Computed values

| Formula | Symmetry | System | Method | Remark | Result |
|---|---|---|---|---|---|
| rhombohedral Zr3Mo2N5 | R-3m, no. 166 | (0001) plane strained biaxially by -1.5%, remaining dimensions unchanged | GGA-PBEsol | - | DOS near EF (about ±0.2 eV) 0.458 states/eV per atom; strain energy Es 10.96 meV per atom; average in-plane stress (σxx + σyy)/2 (tensile > 0) -10.67 GPa |
| orthorhombic FeCoPtNi | Pmmm, no. 47 | - | DFT-LDA | - | DOS near EF (about ±0.2 eV) 0.792 states/eV per atom; spin polarisation in the vicinity of the Fermi level -32.82 %; largest local spin magnetic moment μ_spin 2.778 μB |
| orthorhombic Ta2W3 | Fmmm, no. 69 | - | r2SCAN meta-GGA | - | DOS near EF (about ±0.2 eV) 0.559 states/eV per atom |
| trigonal TiSi2C3 | P3m1, no. 156 | P = 20 GPa | r2SCAN meta-GGA | - | DOS near EF (about ±0.2 eV) 0.275 states/eV per atom |
| Heusler FeCo2Ge | Fm-3m, no. 225 | - | r2SCAN meta-GGA | doubtful | DOS near EF (about ±0.2 eV) 0.155 states/eV per atom; spin polarisation in the vicinity of the Fermi level 98.56 % |
| tetragonal ordered Ta0.5Nb0.5Se4 | P422, no. 89 | -1.5% isotropic strain within the (001) plane | GGA-PBE | - | DOS near EF (about ±0.2 eV) 0.259 states/eV per atom; strain energy Es 5.158 meV per atom; average in-plane stress (σxx + σyy)/2 (tensile > 0) -2.117 GPa |
| trigonal Zr2HfC3 | P-3m1, no. 164 | in the unit cell of Zr2TiC3 | DFT-LDA | - | DOS near EF (about ±0.2 eV) 0.144 states/eV per atom |
| cubic Rb3Bi | - | under uniaxial strain of +1.6% in the [110] direction, other dimensions fixed | RPBE | - | DOS near EF (about ±0.2 eV) 0.051 states/eV per atom; strain energy Es 0.860 meV per atom; σ (uniaxial, tension positive) 0.263 GPa |
| rhombohedral RhIrNiAl | R3m, no. 160 | - | r2SCAN meta-GGA | - | DOS near EF (about ±0.2 eV) 1.283 states/eV per atom |
| cubic LaTiO3 | Pm-3m, no. 221 | +2.4% isotropic strain within the (001) plane | r²SCAN+rVV10 | - | DOS near EF (about ±0.2 eV) 0.415 states/eV per atom; average in-plane stress (σxx + σyy)/2 (tensile > 0) 7.961 GPa |
| MnP-type NiSi | - | +1.6% isotropic strain within the (001) plane | GGA-PBEsol | - | DOS near EF (about ±0.2 eV) 0.240 states/eV per atom; strain energy Es 5.386 meV per atom; average in-plane stress (σxx + σyy)/2 (tensile > 0) 4.619 GPa |
| hexagonal MoRu9 | P-6m2, no. 187 | - | revPBE | - | DOS near EF (about ±0.2 eV) 0.865 states/eV per atom |
| MoAs | I41md | +1% biaxial strain in the (001) plane | GGA-PBEsol | - | DOS near EF (about ±0.2 eV) 0.696 states/eV per atom; average vF 3.528 10⁵ m/s; strain energy Es 3.155 meV per atom; average in-plane stress (σxx + σyy)/2 (tensile > 0) 3.164 GPa |
| trigonal Ge4SiC3 | P3m1, no. 156 | P = 1.5 GPa | GGA-PBE | - | DOS near EF (about ±0.2 eV) 0.316 states/eV per atom |
| tetragonal CoNiCuAl | P4mm, no. 99 | - | SCAN | - | DOS near EF (about ±0.2 eV) 0.560 states/eV per atom; average vF 4.046 10⁵ m/s; spin polarisation in the vicinity of the Fermi level -32.24 %; largest local spin magnetic moment μ_spin 1.763 μB |
| Ag3Ni | Pm-3m | - | GGA-PBE | doubtful | DOS near EF (about ±0.2 eV) 0.523 states/eV per atom |
| rhombohedral AuNbCGe | R3m, no. 160 | - | RPBE | - | DOS near EF (about ±0.2 eV) 0.423 states/eV per atom; average vF 5.151 10⁵ m/s |
| hexagonal SiC | P63/mmc, no. 194 | - | GGA-PBEsol | - | DOS near EF (about ±0.2 eV) 0.108 states/eV per atom |
| trigonal Cd3SeTe2 | P-3m1, no. 164 | - | GGA-PBE | - | DOS near EF (about ±0.2 eV) 0.353 states/eV per atom |
| tetragonal Fe4Co3Ni | P4/mmm, no. 123 | - | LAK | - | DOS near EF (about ±0.2 eV) 0.677 states/eV per atom; spin polarisation in the vicinity of the Fermi level -60.86 %; largest local spin magnetic moment μ_spin 3.144 μB |
| B2 RuGa | Pm-3m, no. 221 | - | r2SCAN meta-GGA | - | DOS near EF (about ±0.2 eV) 0.860 states/eV per atom; average vF 4.965 10⁵ m/s; Hill shear modulus 103.2 GPa; aggregate Young's modulus Y (VRH) 268.9 GPa; c11 332.1 GPa; c12 173.6 GPa |
| orthorhombic TiMoGe2Si2 | F222, no. 22 | - | GGA-PBEsol | - | DOS near EF (about ±0.2 eV) 0.443 states/eV per atom |
| Pt2SSe3 | Cm | +1.6% biaxial strain in the (100) plane, other dimensions held | optB88-vdW | doubtful | DOS near EF (about ±0.2 eV) 0.201 states/eV per atom |
| rhombohedral Fe2O3 | R-3c, no. 167 | -0.8% isotropic strain within the (0001) plane | GGA-PBEsol | doubtful: the cells may be in different spin or electronic states, so their differences needn't come from the stated change | DOS near EF (about ±0.2 eV) 1.524 states/eV per atom; strain energy Es 53.14 meV per atom; average in-plane stress (σxx + σyy)/2 (tensile > 0) -0.565 GPa |